First-principles data

compound  space group  case  theory  volume per atom [Å3/atom]
Mg2TiZn6  P6/mmm  -  vdW-DF  16.5
Nb5Ru  Cmmm  -  r2SCAN+SOC  17.1
MoWO3  R3c  -  vdW-DF3-opt1  10.5
Ca6AlGa3As8  P1  -  DFT (LDA)  23.0
Ag3GeIn2  P6/mmm  -  DFT-PBEsol  21.5
CrHfMo3Zr  R3m  -  DFT-HSE06  17.1
Al2B2GaP5  Cm  +4.5% uniaxial strain along [010]  vdW-DF3-opt1  17.0
Be2Se2TeZn  I-4m2  -  PET-OMat-S (machine-learned potential)  21.2
YInS3  Cmc21  -  r2SCAN+D3(BJ)  25.8
SnAuAgIn  I-4m2  -  MACE-MPA-0 (machine-learned potential)  21.7
MoSi2-type AlCr2  -  +1.6% biaxial strain in the (110) plane  optB88-vdW  12.8
HgSTe3Zn3  R3m  -  DFT (LDA)  26.6
BaMg2AuZn  I4mm  -  PET-MAD-S 1.6 (machine-learned potential)  25.6
MgRuGa  Pmmm  -  DFT (LDA)  17.4
BaO6PtW  P312  -  MS1  15.6
RhAlCl6  C2  -  HSE06+D3  22.7